First-principles data

Q: What does rev-vdW-DF2//r2SCAN+rVV10 give for a full inhibitor layer of aniline (bound by aniline + OH* → C6H6N* + H2O) on wurtzite-type CoO(0001) surface with a bridging OH coverage of 5.7 nm⁻² (model of the native oxide of Co) (1.40 nm² surface unit cell, packing density 3.6 molecules/nm²) (remark: r2SCAN+rVV10 missed its lab check on layers' densities and losses; the layer with a gap isn't in its best packing; this method nearly closes the oxide's gap)?
A: The ΔE for re-adding the most weakly bound molecule to the layer is -0.18 eV.